DFT results

When Sr₃GeO₅ [P4̄3m, #215] is calculated with r2SCAN, the 4s orbital population per Ge atom (occupied states) is 0.5, the DOS-weighted average of E − E_VBM over occupied Ge 4s states is -7.04 eV, the 4p orbital population per Ge atom (occupied states) is 1.0, the DOS-weighted average of E − E_VBM over occupied Ge 4p states is -4.33 eV, the 2p orbital population per O atom (occupied states) is 5.2 and the DOS-weighted average of E − E_VBM over occupied O 2p states is -2.31 eV.

When BiMnVO5 [P-1] is calculated with r2SCAN+U, the 6s orbital population per Bi atom (occupied states) is 1.7, the DOS-weighted average of E − E_VBM over occupied Bi 6s states is -9.67 eV, the 6p orbital population per Bi atom (occupied states) is 1.3, the DOS-weighted average of E − E_VBM over occupied Bi 6p states is -5.11 eV, the 3d orbital population per Mn atom (occupied states) is 5.1 and the DOS-weighted average of E − E_VBM over occupied Mn 3d states is -2.87 eV.